First-principles data

[r²SCAN] trigonal ordered Hf0.75Ti0.25Cr2 in #156: first-neighbor distance r(Cr–Cr) = 2.46 Å, nearest-neighbour Hf–Cr distance = 2.83 Å, nearest-neighbour Ti–Cr distance = 2.84 Å